Computed values

We ran DFT-LDA on LaPtAsO6 (P312) and found that its static dielectric constant is 13.8.
We ran r²SCAN+D3(BJ)-ATM on Ti2SiGeO8 (I-4m2) and found that its static dielectric constant is 31.4.
We ran GGA-PBEsol on NaLi2Nb3O6 (Cm) and found that its static dielectric constant is 14.6.
When LaY2Cu3O6 (C2/m) is calculated with GGA-PBEsol, the static dielectric constant is 11.9.